DFT results

## cobalt atom replacing molybdenum next to a missing sulfur atom in a free-standing 2H-MoS2 monolayer
dielectric-dependent range-separated hybrid r2SCAN results
remark: a charge is only barely stable; such values missed their lab check
(-/2-) double acceptor level above the valence band: 2.75 eV
(-/2-) double acceptor level below the conduction band: 0.01 eV
ε(-1/-2) vs. vacuum: -3.91 eV